First-principles data

Q: What does r2SCAN meta-GGA give for AuGe (gold germanide) (Cmmm, No. 65) (spin polarization neglected)?
A: The mean atomic volume is 20 Å^3/atom.

Q: What does r2SCAN meta-GGA give for NiPd3O8 (R-3m) (temperature: 300)?
A: The max. principal κL (300 K, BTE, r2SCAN) is 79.72 W/m·K, the r2SCAN-BTE orientationally averaged lattice thermal conductivity at 300 K in the isotopically pure limit is 89.85 W/m·K, the four-phonon (4ph) share of scattering among the phonons responsible for heat transport at 300 K from the Peierls–Boltzmann equation in r2SCAN is 2.0 %, the phonon MFP at 50% of cumulative κL at 300 K from the Boltzmann transport equation with r2SCAN is 216.6 nm, the r2SCAN-BTE κl ∥ a at 300 K is 79.72 W/m·K and the κph(300 K) parallel to b from the Peierls–Boltzmann equation at the r²SCAN level is 79.72 W/m·K.

Task: estimate the HSE06+D3 result for ZnCdTeSe (R3m, No. 160).
Answer: computed band gap Eg 1.7 eV

Q: What does r2SCAN meta-GGA give for the (110) surface of Cd3Zn5Br16 (C2)?
A: The specific surface energy is 0.1 J/m^2.

Q: What does r2SCAN+U give for MnCo2NiAg4O8 (P2/m, No. 10)?
A: The compression modulus is 160 GPa.

Q: What does perturbation theory (r2SCAN) give for NbAu2CuTeSe3 (Cm, No. 8) (temperature: 600, bands: hse06, carriers: electrons, doping: 19)?
A: The high-frequency dielectric constant used as input to AMSET is 8.0.

Q: What does HSE06 hybrid DFT give for HgAs2 (mercury arsenide) (P43212, No. 96)?
A: The computed Eg (direct) is 0.86 eV.

Q: What does r2SCAN meta-GGA give for NaInSn2Sb4 (sodium indium tin antimonide) (I-4, No. 82)?
A: The mean atomic volume is 37 Å^3/atom.